Crystal	Space group	System	Functional	Remark	Result
aqueous [La(C2HO4)(H2O)7]²⁺	-	capped square antiprismatic, singlet, ligand bound by 2 carboxyl O, protonated at carboxyl O; ligand, in any protonation state: oxalate	B3LYP-D4/C-PCM with 12 explicit outer waters	-	avg. d(La–O_carboxyl) 2.659 Å; La–water bond distance (avg.) 2.674 Å; n_HB donated to outer-shell waters 12; number of hydrogen bonds accepted from outer-sphere water molecules 6
bare monoclinic ZrO2(-111)	-	F atom (bonded to Xe, and to Zr of the surface) of intact adsorbed XeF2, coverage 0.75 per nm²	r2SCAN ΔSCF on r2SCAN+rVV10 geometries	not checked against measurements; at best metastable, as a reacted form is lower; less sure, as electrons probably drifted into a level that the hole pulls down	ΔBE(F 1s) vs. F bonded to Xe in XeF₂(g) -0.96 eV; F 1s BE shift due to final-state effects, referenced to F bound to Xe in XeF₂ vapor -1.89 eV
amorphous ternary oxide containing indium and zinc in a mole ratio of 2 to 1	-	In atom (neighbours O at 2.03, 2.06, 2.12 and 2.14 Å; nearest metal Zn at 3.16 Å), melt-quench model no. 5, without defects	r2SCAN ΔSCF	not checked against measurements; a learned potential made the glass	In 3d chemical shift in binding energy, referenced to the average of all In sites in the defect-free film 0.58 eV
gas-phase silylation Ru(Me-amd)2(CO)2 + SiH2Cl2 → Ru(Me-amd)(SiHCl2)(CO)2 + HMe-amd	-	HMe-amd: N,N'-dimethylacetamidine, Me-amd: N,N'-dimethylacetamidinate	ωB97X-D3(BJ) (ωB97X-V for some structures)	-	ΔS_rxn at 298 K and 1 bar 16.7 J/(mol K); zero-point energy correction to the reaction enthalpy 7.8 kJ/mol
SF₆ on the bare aluminum (111) surface	-	adsorbed as the whole molecule, 0.91 per square nanometre	r2SCAN+rVV10	this method missed its lab check; at best metastable, as a reacted form is lower in r2SCAN+rVV10	E_ads (negative for stable adsorption) -0.20 eV
amorphous Ga-Zn oxide (Ga:Zn = 2:1)	-	O atom (bonded to 2 Ga and 1 Zn at 1.85 to 1.90 Å) (the lower in coupling of 2 such), defect-free, quenched sample 3	r2SCAN with semicore states	such values missed their lab check; a learned potential made the glass	¹⁷O C_Q 3.59 MHz
PtSSe (S-Pt-Se from the top) on PtSe₂ in the AbC AbC stacking	-	anion positions in capital letters, lowest plane first, strained to remove the lattice mismatch	DFT (LDA)	not checked against measurements	valence band maximum with respect to the top-surface vacuum level -5.667 eV; CBM energy referenced to the top-surface vacuum level -5.360 eV
alpha-quartz silica	P3₂21, trigonal	vacancy–S complex (V_O–S_O), charge +1, spin 1/2, about C1 symmetry, nucleus: O with 2 Si at 1.61 Å, 4.64 Å from the atom with the most spin	DFT-HSE06	this charge is never the stable one	p contribution to the site's PAW-sphere spin magnetisation 0.006 electrons
reaction Cu(Me-amd)* → Cu(CH3NC(CH3)NCH2)* + H* on Al-terminated θ-CuAl2(001) precovered with 6.2 C2H5 per nm²	-	1.46 nm² cell, Me-amd: N,N'-dimethylacetamidinate	harmonic transition-state theory on rev-vdW-DF2	this method missed its lab check on clean surfaces' barriers; the layer has a lower arrangement that the search missed; the surface itself rearranges; the layer rearranges into a higher form than its reference, and a lower one may exist; may be too fast, as any rise to the separated fragments isn't counted	log10 of the reactive sticking coefficient at 300 °C, neglecting site blocking by the layer -0.1
otherwise H-terminated Si(110)	-	band of the antisymmetric Si-Cl stretch of Cl bonded to Si (2 modes per cell) at the reacting site after the step SiCl4(g) → SiCl3* + Cl* (at two bonded surface atoms (bare Si and bare Si)), slab model with a cell area of 1.3 nm²	r2SCAN+rVV10	not checked against measurements; the product may have lower forms	infrared intensity per cell for polarization perpendicular to the surface 0.0 km/mol
pristine m-HfO₂(001)	-	ordered monolayer of the thiol C6HF5S (R-SH → RS* + H*, R = pentafluorophenyl, H* on a surface anion), molecules packed at 2.53 per nm², 2 to a cell	r2SCAN+rVV10 on rev-vdW-DF2 geometries	not checked against measurements; the surface may rebuild to a lower form; includes a rearrangement of the surface	per-molecule reaction energy ΔE_r (from the uncoated surface and gaseous reactant, ΔE_r < 0 favorable) -2.29 eV
ZrSi₂ (zirconium disilicide)	Cmcm, orthorhombic	vanadium at the Si position, lowest-energy inequivalent site, rich limits bounded by the elemental phases or spontaneous vacancy formation, competing compounds not considered	RPBE on r2SCAN geometries	not checked against measurements	V impurity formation energy in the Zr-rich limit, referenced to bulk V 0.29 eV; V impurity formation energy in the Si-rich limit, referenced to bulk V 1.11 eV